DFT results

formula, space group, system, method, remark, result, measured
BiInTe₃, "P2₁/m, no. 11", -, BLYP+D3, -, atomic volume 37.8 Å³ per atom, -
copper aluminum ditelluride, "Pm, no. 6", pressurized to 1 GPa, PET-OMAD-S+D3(BJ) (machine-learned potential), doubtful, atomic volume 22.4 Å³ per atom, -
As₂GaIn, "Cm, no. 8", fixed InGaSb₂ cell, r²SCAN, -, lowest optical phonon frequency at Γ (imaginary shown as negative) 52.82 cm-1, -
Rb2HgGeSe4, I-42m, -0.5% biaxial strain in the (100) plane, PBEsol, -, lowest optical phonon frequency at Γ (imaginary shown as negative) 35.25 cm-1; average high-frequency dielectric constant 6.177; long-wavelength index of refraction (isotropic average) 2.485, -
CaMg₂S₃, "P-3m1, no. 164", -, PBEsol, -, hole effective mass (harmonic mean over directions) 0.502 mₑ; Hill shear modulus 47.12 GPa; E_Hill 116.2 GPa; stiffness matrix element C11 132.1 GPa; stiffness matrix element C12 41.47 GPa, -
manganese gallate, "I-4, no. 82", -, HSE06, doubtful: two programs disagree under PBEsol, maximum site-projected spin moment 4.319 μB, "MnGa2O4 (spinel, Fd-3m): ordered moment 3.6 μB (for Mn, Mn2+ on tetrahedral A sites, neutron diffraction)"
Au₂InPdSb, "P3m1, no. 156", -, HSE06, -, E_f -0.21 eV atom⁻¹, -
AgO₂Pd, "Pmmm, no. 47", under biaxial strain of -2% in the (001) plane, HSE06, -, atomic volume 13.3 Å³ per atom, -
GaPOSe2S, P1, -, PBEsol, -, hole effective mass (harmonic mean over directions) 1.293 mₑ; Hill shear modulus 16.86 GPa; E_Hill 40.90 GPa; maximum phonon frequency at Γ (simulation cell) 935.4 cm-1; ΔE_mix vs. P1 GaPOS₃ and P1 GaPOSe₃ 1.559 meV/atom; Poisson's ratio (Voigt–Reuss–Hill average) 0.213, -
TiVIr2O8, Immm, -, r²SCAN, without LO-TO splitting, highest optical phonon frequency at Γ 759 cm-1, -
lithium orthoniobate, "I4/mmm, no. 139", pressurized to 3 GPa, r²SCAN, without LO-TO splitting, highest optical phonon frequency at Γ 704 cm-1, -
MgPt₆Zn, "Fm-3m, no. 225", -, PBEsol, -, Hill shear modulus 89.36 GPa; E_Hill 237.2 GPa; stiffness matrix element C11 306.2 GPa; stiffness matrix element C12 190.7 GPa; stiffness matrix element C44 119.7 GPa; Poisson's ratio (Voigt–Reuss–Hill average) 0.328, -
discandium carbide, "P-3m1, no. 164", -, WC, -, lowest optical phonon frequency at Γ (imaginary shown as negative) 209.2 cm-1, -
AsB₂Sb, "R3m, no. 160", -, r²SCAN, -, "lowest optical phonon frequency at Γ (imaginary shown as negative) 116.9 cm-1; κl,avg (300 K) 299.4 W/m-K; lattice thermal conductivity κ⊥ (normal to c) at 300 K 351.3 W/m-K; lattice thermal conductivity κL along c at 300 K 195.7 W/m-K; orientation-averaged phonon thermal conductivity at 300 K for isotopically pure material 394.3 W/m-K", -
AlFrS₂, "C2/c, no. 15", -, PET-MAD-S 1.6+D3(BJ) (machine-learned potential), -, atomic volume 32.2 Å³ per atom, -
Ag₂SrZn, "R-3m, no. 166", -, N12, -, DOS within ~0.2 eV of EF 0.447 states/eV per atom; mean Fermi speed 8.012 10⁵ m/s, -